{"formula": "Cr3AlO4Cl4", "case": "neutral chromium vacancy (6-fold site) in a sheet, relative to the pure elements, supercell of 24 atoms", "xc": "DFT-r2SCAN", "remark": "doubtful: it includes the strain energy of another functional's geometry", "formation energy E_f [eV]": 6.42}